Calculated properties

Task: estimate the LDA result for the (001) surface of Hf2TiCN2 (space group I4/mmm) (6.9 Å film) (remark: doubtful: it includes the strain energy of another functional's geometry).
Answer: surface energy 1.48 J/m2

Task: estimate the r2SCAN+rVV10 result for the (11-20) rhombohedral ordered In0.5Al0.5P surface (space group R3m) (film thickness 6.0 Å) (remark: doubtful: it includes the strain energy of another functional's geometry).
Answer: surface energy 0.99 J/m2